Simulation summary

hybrid DFT (HSE06) run on Br5K2Pd (I4mm, #107) finished: calculated smallest direct gap = 1.28 eV
hybrid DFT (HSE06) run on C18H15ClN2 (P-1) finished: calculated smallest direct gap = 3.19 eV, bandgap calculated with spin–orbit coupling (SOC) = 3.16 eV
DFT (r2SCAN) run on KLiPO3F·H2O (P21/c, #14) finished: calculated smallest direct gap = 5.83 eV
hybrid DFT (HSE06) run on corundum-type Co4Nb2O9 finished: calculated smallest direct gap = 3.49 eV
hybrid DFT (HSE06) run on gallium fluoride (GaF3) (Fd-3m, #227) finished: calculated smallest direct gap = 8.09 eV, bandgap calculated with spin–orbit coupling (SOC) = 7.93 eV; vs lab value: GaF3 (R-3c): band gap 9.8 eV; GaF3 (rhombohedral, R-3c): band gap 9.6 eV
hybrid DFT (HSE06) run on strontium pyroarsenate (Sr2As2O7) (C2/m, #12) finished: calculated smallest direct gap = 5.61 eV, bandgap calculated with spin–orbit coupling (SOC) = 5.54 eV
DFT (r2SCAN) run on AgO2Pt (P2/m, #10) finished: calculated smallest direct gap = 1.02 eV, bandgap calculated with spin–orbit coupling (SOC) = 0.65 eV
hybrid DFT (HSE06) run on Cl6HoNa3 (P21/c, #14) (remark: 4f levels left out) finished: calculated smallest direct gap = 6.80 eV
hybrid DFT (HSE06) run on MnSe4Yb2 (Fd-3m, #227) finished: calculated smallest direct gap = 1.20 eV
hybrid DFT (HSE06) run on Cl3H9N3Sc (P-1, #2) finished: calculated smallest direct gap = 5.83 eV, bandgap calculated with spin–orbit coupling (SOC) = 5.79 eV
hybrid DFT (HSE06) run on C4H5N3I2 (P-1, #2) finished: calculated smallest direct gap = 4.61 eV, bandgap calculated with spin–orbit coupling (SOC) = 4.53 eV, calculated lowest direct bandgap including spin-orbit interaction = 4.55 eV
hybrid DFT (HSE06) run on LiGaSeS (Cc) finished: calculated smallest direct gap = 3.62 eV, bandgap calculated with spin–orbit coupling (SOC) = 3.58 eV